Formula, Space group, Case, Theory, Remark, Result
cubic perovskite BaMoO3, -, (211) facet, DFT-r2SCAN, -, surface energy σ 1.4 J/m²
strontium ruthenium oxide SrRuO5, P4/nmm, -, DFT-r2SCAN, -, ρ_calc 4.12 g cm⁻³; energy relative to competing phases 176 meV per atom; cohesive energy of the solid 4.56 eV per atom
VRhBi intermetallic, F-43m, -, r2SCAN+rVV10, -, largest atomic magnetic moment 1.92 Bohr magnetons; spontaneous magnetization 0.00 T; magnitude of the spin polarisation of the Fermi-level density of states 0.00 %; ferromagnetic stabilization energy relative to the lowest competing magnetic order -124 meV per magnetic atom
Zn3Ge3N4, P1, -, DFT-r2SCAN, -, ΔHf -0.2 eV per atom
rubidium vanadium oxide RbVO2, Ima2, -, r2SCAN+U, -, ΔHf -2.1 eV per atom
Pt8ReO4(PO4)(SO4)6, P2, -, DFT-HSE06, -, computed E_gap with SO coupling 1.35 eV
silver zinc platinum sulfide Ag2ZnPtS4, P1, -, r2SCAN+rVV10, -, ρ_calc 6.74 g cm⁻³; energy relative to competing phases 47 meV per atom; cohesive energy of the solid 3.71 eV per atom; density of states at the Fermi energy 0.10 per eV per atom
Mg2SbI, I-42d, -, r2SCAN+rVV10, -, total magnetic moment per atom 0.0 Bohr magnetons per atom
yttrium iron phosphide YFe5P3, Pnma, -, DFT-r2SCAN, -, ρ_calc 6.39 g cm⁻³; energy relative to competing phases 22 meV per atom; cohesive energy of the solid 4.80 eV per atom; density of states at the Fermi energy 0.46 per eV per atom
PmS2, P21/c, -, DFT-r2SCAN, -, ρ_calc 5.34 g cm⁻³; energy relative to competing phases -31 meV per atom
ThNI (thorium nitride iodide), P4/nmm, -, vdW-DF-cx, -, ρ_calc 8.13 g cm⁻³; energy relative to competing phases -339 meV per atom
AgCu2AsS4, I-42m, (001) facet, DFT-r2SCAN, -, surface energy σ 0.4 J/m²
lithium telluride Li3Te2, C2/m, -, DFT-r2SCAN, -, atomic volume 26 A^3/atom
manganese silicide Mn8Si, P2_1/m, -, DFT-r2SCAN, -, largest atomic magnetic moment 3.78 Bohr magnetons; spontaneous magnetization 0.11 T; magnitude of the spin polarisation of the Fermi-level density of states 34 %; ferromagnetic stabilization energy relative to the lowest competing magnetic order -213 meV per magnetic atom
Cs2BaTe2, Ibam, -, DFT-HSE06, -, computed band-gap energy 2.8 eV
Cd5SeS4, R3m, -, r2SCAN+rVV10, -, total magnetic moment per atom 0.0 Bohr magnetons per atom
Au2P2S6, C2/c, -, LAK, -, ΔHf -0.2 eV per atom
mercury beryllium selenide HgBeSe2, I-42d, -, r2SCAN+rVV10, -, bulk modulus B 66 GPa
silver platinum selenide Ag4PtSe3, P2_1/c, compare: mixture, DFT (LDA), -, DFT-LDA atomic volume 18.55 A^3/atom; E_form calculated within the LDA -0.089 eV per atom
V2Se, P4/nmm, -, r2SCAN+rVV10, -, ΔHf -0.5 eV per atom
Ni4Sb3Te2, P-6m2, -, DFT-r2SCAN, -, total magnetic moment per atom 0.0 Bohr magnetons per atom
tantalum rhenium silicide TaRe2Si, Fm-3m, -, DFT-r2SCAN, -, modulus of rigidity 118 GPa; E 314 GPa
yttrium scandium phosphide Y3ScP4, R-3m, -, r2SCANh, -, atomic volume 22 A^3/atom
Na5LiB6O12, C2, -, DFT-r2SCAN, -, computed band-gap energy 7.3 eV
lithium manganese aluminum hydride Li2MnAlH6, Fm-3m, -, DFT-r2SCAN, -, atomic volume 7 A^3/atom
Ni3InIO8, P-1, -, r2SCAN+U, -, total magnetic moment per atom 0.0 Bohr magnetons per atom
copper nickel selenide CuNi4Se5, C2/m, -, r2SCAN+rVV10, -, largest atomic magnetic moment 1.14 Bohr magnetons; spontaneous magnetization 0.00 T; magnitude of the spin polarisation of the Fermi-level density of states 0.00 %
copper platinum oxide Cu4PtO5, C2/m, -, r2SCAN+U+rVV10, the magnetic order is undecided, total magnetic moment per atom 0.2 Bohr magnetons per atom
chromium cobalt phosphide CrCoP, P-62m, "double counting: fixed, bands: r2scan, kelvin: 600", r2SCAN+DMFT at 600 K with a fixed double counting, -, magnetic-ion contribution to the states at the poorer edge of the DMFT gap (0 if there is no gap or a wide band sets it) 0.00 %
cobalt aluminum titanium oxide Co3AlTiO8, R-3m, "(01-12) facet, spin-paired calculation", DFT-r2SCAN, may be polar, surface energy σ 1.5 J/m²
KSr3AlTiRu2O12, Fd-3m, -, DFT-HSE06, -, computed band-gap energy 1.6 eV
cobalt indium aluminum oxide Co2InAlO6, Fdd2, -, r2SCAN+U, -, ΔHf -1.8 eV per atom